harmonic transition-state theory on optB88-vdW//rev-vdW-DF2 run on step HCOOH* + Cl* → HCOO* + HCl* on Mo(110) with a preadsorbed Cl coverage of 5.3 nm⁻², lateral cell area: 1.12 nm² (remark: the same calculation in rev-vdW-DF2 missed its lab check on clean surfaces' barriers; the layer rearranges into a higher form than its reference, and a lower one may exist; only an estimate, as no saddle converged) finished: log10 of the forward rate constant in site⁻¹ s⁻¹ at 200 °C and unit coverages = 4.1, log10 of the forward rate constant in site⁻¹ s⁻¹ at 300 °C and unit coverages = 5.7, log10 of the forward rate constant in site⁻¹ s⁻¹ at 400 °C and unit coverages = 6.8
harmonic transition-state theory on RPBE//rev-vdW-DF2 run on CHCC(CH)CHC(ads) → CHCCHC(ads) + CHC(ads) on Ru(10-15) finished: decadic logarithm of the forward rate coefficient in s⁻¹ at 200 °C = 9.4, decadic logarithm of the forward rate coefficient in s⁻¹ at 300 °C = 10.1, decadic logarithm of the forward rate coefficient in s⁻¹ at 400 °C = 10.6, log10 of the site-normalized backward rate constant in s⁻¹ at unit coverages, 300 °C = 0.9